formula	symmetry	case	method	remark	result
amorphous In-Ga-Zn-O (In:Ga:Zn = 2:1:3)	-	Ga atom (bonded to 4 O; 3.43 Å from the defect) at an O vacancy (charge +2; the missing O was bonded to 2 In, 1 Ga and 1 Zn; nearest metals In at 2.2 Å, Ga at 2.3 Å, In at 2.3 Å, Zn at 2.9 Å and Zn at 3.4 Å)	HSE06 on r2SCAN geometries	such values missed their lab check; a learned potential made the glass; includes a lasting rearrangement of the glass; the sign means little, as η is near 1	quadrupole coupling C_Q of ⁷¹Ga -18.4 MHz
Gd-substituted polar orthorhombic ZrO2 with Gd on 6.25% of cation sites and 1.56% of the O sites vacant to compensate it	-	Zr30Gd2O63 SQS (one configuration), (111) film strained biaxially by -1%, collective polarization reversal, anions crossing the cation planes, Pbcm-mediated	r2SCAN+rVV10	-	mean travel of the anions relative to the cations 0.723 Å; effective charge of an anion over its travel -2.00 e
wurtzite GaN	-	manganese–hydrogen defect pair (Mn(Ga)–H(i)), Cs-symmetric defect, net charge +1	RPBE at r2SCAN's lattice	-	bond length H-N (at the defect) 1.024 Å; distance H···N (to the nearest acceptor that the defect's H faces) 2.507 Å
Mo(110) slab with a p(2×1) array of O adatoms in threefold-coordinated hollows (½ monolayer)	-	C atom (in C2H6N; bonded to 3 H and N; C-N 1.47 Å) of reacted Ta(NMe2)5 (split into C8H24N4Ta (on Mo and O) and C2H6N (on Mo)), adsorbed at a surface density of 0.89 × 10¹⁴ per cm²	PBEsol ΔSCF on r2SCAN+rVV10 geometries	not checked against measurements; other products may be lower	core-level C 1s binding-energy shift (relative to C bonded to 3 H and N in gaseous Ta(NMe2)5, after adding the adsorbate-free surface's work function) -0.20 eV
wurtzite GaN with Ti on 18.8% of the cation sites and compensating vacancies on 6.25% of the cation sites	-	stress-free, one quasi-random Ga36Ti9N48 cell, lowest unconstrained path found for polarization reversal in 48 formula units	HSE06 on r2SCAN+rVV10 geometries	-	computed band gap (at the transition state) 2.87 eV
GaAs	F-43m	Zn_Ga at the As core of the 30° Shockley partial dislocation, Burgers vector 1/6⟨112⟩, line along ⟨110⟩, glide plane (111), core structure: glide set, with its core atoms paired along the line, one defect per 16.0 Å of line	r²SCAN	this method missed its lab check in Si; includes the potential of a charged line, which depends on the cell	binding energy to the dislocation (positive if they attract, charge -1) 0.35 eV
AlH(N(CH3)3)* dissociation to Al(N(CH3)3)* and H* on the Rh(111) surface	-	-	harmonic transition-state theory on RPBE//rev-vdW-DF2	-	log10 of the backward rate constant in s⁻¹ (300 °C, per site at unit coverages) 12.4
the gas-phase dissociative ionization e⁻ + AlMe(NEt2) → AlMe + NEt2⁺ (rearranged) + 2 e⁻	-	-	CCSD(T)//ωB97X-D3(BJ)	not checked against measurements	thermochemical threshold energy at 0 K 7.47 eV
diamond cubic Si	Fd-3m	Pb on Si's site, neutral	PBEsol	-	on-site force constant of Pb (in any direction) 10.9 eV/Å²
amorphous InGaZnO4	-	O atom (bonded to 1 In, 1 Ga and 1 Zn; to 2 In, 1 Ga and 1 Zn without the defect; 2.68 Å from the defect) at interstitial H (charge -1; as a hydroxyl; nearest metals In at 2.5 Å, Ga at 2.6 Å, Ga at 2.7 Å, In at 2.8 Å and Ga at 2.9 Å)	LAK on r2SCAN geometries	such values missed their lab check; a learned potential made the glass; metals trap two of the electrons, and in HSE06 such forms are almost never as stable as charge +1	quadrupole coupling C_Q of ¹⁷O 3.44 MHz
GeCl3⁻ formation through loss of neutral NC4H8 in DEA to gaseous GeCl3(NC4H8)	-	ligand: pyrrolidino	B2GP-PLYP-D3(BJ)//ωB97X-D3(BJ)	not checked against measurements	thermochemical threshold energy at 0 K -0.65 eV
non-crystalline In2O3	-	O atom (bonded to 4 In at 2.12 to 2.34 Å), defect-free, melt-quenched sample 3	r2SCAN with semicore states	such values missed their lab check; a learned potential made the glass	quadrupole coupling C_Q of ¹⁷O 2.28 MHz
Hf0.5Zr0.5O2 in the polar orthorhombic Pca2_1 structure with La replacing 6.25% and Si replacing 3.12% of the cations, charge-balanced by vacancies on 1.56% of the O sites	-	no applied stress, one quasirandom Zr15Hf14La2SiO63 supercell, single-domain homogeneous reversal by way of the T phase (P4_2/nmc)	r2SCAN+rVV10	includes an atom's hop to another site	volume per cation site (at the transition state) 34.53 Å³; computed band gap (at the transition state) 4.34 eV
Sn-alloyed BaTiO3 perovskite with 7 Sn on the Ti sublattice per 8 formula units	-	one quasi-random cell, stress-free, space group Pm-3m, pseudocubic axes a ≤ b ≤ c	PBEsol	not checked against measurements; its symmetry isn't settled	lattice constant a 4.103 Å; lattice constant b 4.103 Å; lattice constant c 4.103 Å; volume per formula unit 69.09 Å³; mean bond angle at the anions that join octahedra 180.0 degrees
Mg-doped wurtzite ZnO with Mg on 4.17% of cation sites	-	stress-free, single Zn46Mg2O48 special quasirandom structure, collective polarization reversal through the hexagonal-BN-like intermediate	LDA	not checked against measurements	switching barrier 115.6 meV per formula unit; energy of the reversed state relative to the start, with the dopants left in place 0.0 meV per formula unit
amorphous In-Zn oxide (In:Zn = 1:1)	-	In atom (bonded to 5 O at 2.05 to 2.28 Å), defect-free, quenched sample 1	LAK on r2SCAN geometries	such values missed their lab check, which had only other elements; a learned potential made the glass	quadrupole coupling C_Q of ¹¹⁵In 183 MHz
ilmenite-type LaAlO3	-	stress-free, space group R-3	r2SCAN+rVV10	not checked against measurements; the ilmenite-type cell is probably only metastable; the ilmenite-type cell's phonons weren't tested	shortest lattice constant 5.286 Å; middle lattice constant 5.286 Å; longest lattice constant 15.291 Å; volume per formula unit 61.68 Å³; largest displacement from an ideal site 0.23 Å
Sn-substituted InAs (F-43m, In-site dopant fraction 6.25%, dopant concentration 1.1×10²¹ cm⁻³)	-	periodically repeated neutral impurity, at the pure host's r2SCAN+rVV10 lattice constants, SOC not included	HSE06 on r2SCAN geometries	not checked against measurements	dopant scattering potential for electrons (rms matrix element times cell volume, between states 1.03 Å⁻¹ apart and 1.19 eV from the band edge) 89 eV Å³
wurtzite AlN	-	vacant N lattice site, in the q = +1 charge state	PBEsol (partly with r2SCAN force constants) + T-matrix	not checked against measurements; the defect's scattering is probably a little low; a weak resonance can come from the cell's size; a lower structure may have been missed; this charge state may not be the stable one	resonant phonon-scattering frequency 5.0 THz
amorphous TiO2 with 4.1×10¹⁴ OH/cm²	-	MoO2Cl2 adsorbed, A = 1.46 nm² per cell	rev-vdW-DF2//r2SCAN+rVV10	not checked against measurements; one patch of a glass that a learned potential made	molecular adsorption energy (negative if bound) -1.07 eV
intermediate in the aqueous oxidation of the Si-Si bond of Si(OSiH3)(SiH3)(OH)-SiH3 (a cluster model of silicon with oxygen) by peracetic acid	-	3 further explicit waters, etchant at 1 mol/L, multistep oxidation; at this point: adduct	ωB97M-V/SMD//B3LYP-D4	-	Si-Si Wiberg bond order (bond to the leaving group) 0.91; intrinsic atomic orbital charge on the central Si 1.00 e; intrinsic atomic orbital charge on the leaving Si 0.36 e
rutile TiO2 with 2 Al for Ti and 1 Mo for Ti in 8 formula units	-	lowest arrangement found, stress-free, space group Imm2	DD-PBE0 on r2SCAN+rVV10 geometries	not checked against measurements	computed band gap 2.95 eV
180-degree domain wall lying in (010) in ferroelectric Pca21 HfO2	-	with the tetragonal pattern reversed and the polar layers in register, which is locally Pbca, strained across the polar axis by -1.5% along a and 0% along b	HSE06 on r2SCAN+rVV10 geometries	not checked against measurements	computed band gap (of a single domain, on the supercell's k-mesh) 6.12 eV; computed band gap (with the walls, on the supercell's k-mesh) 6.03 eV; valence band edge relative to a single domain's -0.01 eV; conduction band edge relative to a single domain's -0.10 eV
bare Cu(111) slab	-	N atom (bonded to H and 2 C) of intact adsorbed imidazole, adsorbed at a surface density of 1.14 × 10¹⁴ per cm²	PBEsol ΔSCF on r2SCAN+rVV10 geometries	not checked against measurements; the hole is probably overscreened in this small cell; a charge-transfer final state, so the main line may lie higher	core-level N 1s binding-energy shift (relative to N bonded to H and 2 C in gaseous imidazole, after adding the adsorbate-free surface's work function) -0.18 eV